Calculated properties

Within PET-OMAD-S (machine-learned potential), AgAuZnGeTe4 (I-4) is found to have a wavenumber of the lowest-lying optical phonon at the Brillouin zone centre (negative if imaginary) of 24.97 cm-1.